Calculated properties

1. monoclinic hafnia (space group P2_1/c, no. 14), Mn atom occupying a Hf lattice site, charge 0, spin 3/2, about C1 symmetry, nucleus: O with 1 Mn at 1.93 Å and 2 Hf at 2.14 to 2.19 Å, 1.93 Å from the atom with the most spin: DD-PBE0 on HSE06 geometries ¹⁷O isotropic hyperfine coupling constant 2.03 MHz, ¹⁷O axial hyperfine parameter b with A∥ = a + 2b 4.73 MHz, eQV_zz/h at the ¹⁷O nucleus -5.74 MHz, ∫(ρ↑ − ρ↓) dV over the atom's Voronoi cell -0.013 electrons